First-principles data

At the r2SCAN level, O-deficient site (V_O) with 2 F added, close to the a-HfO2/a-InGaZn4O7 interface (0.9 Å into the amorphous InGaZn4O7 from interface 2) (remark: one site in one model; shallow levels aren't counted) shows a Fermi-level-independent charge state in the band gap of amorphous InGaZn4O7 of 0.00 e. At the HSE06 level, an O vacancy near the interface of amorphous Al2O3 on amorphous InGaZn4O7 (0.4 Å into the amorphous Al2O3 from interface 2) (remark: one site in one model; shallow levels aren't counted; a nearby site is lower; a lower state of another sort isn't counted; includes a wider rearrangement of the stack; a lower structure may be missing) shows a Fermi-level-independent charge state in the band gap of amorphous InGaZn4O7 of 2 e.